Computed values

* 3-atom In nanocluster on a single-layer 1T-PtSe2 nanosheet, energetically best arrangement flat on the substrate: r²SCAN+rVV10 minimum intra-cluster In-In bond length 3.37 Å, d_min(Se_surf) 2.96 Å, cluster net charge from Bader analysis 1.34 e, μ_spin(cluster), Hirshfeld 0.0 Bohr magnetons, metal–support adhesion energy of the whole cluster, with the free cluster held in its adsorbed shape (positive if bound) 2.92 eV
* In_3 on β-Si3N4(10-10) (4.5 NH2 nm⁻² and 4.5 NH nm⁻²), energetically best arrangement flat on the substrate: r²SCAN+rVV10 (remark: the flat form isn't level) minimum intra-cluster In-In bond length 2.84 Å, d_min(N_surf) 2.35 Å, cluster net charge from Bader analysis -0.03 e, μ_spin(cluster), Hirshfeld 0.9 Bohr magnetons, metal–support adhesion energy of the whole cluster, with the free cluster held in its adsorbed shape (positive if bound) 1.65 eV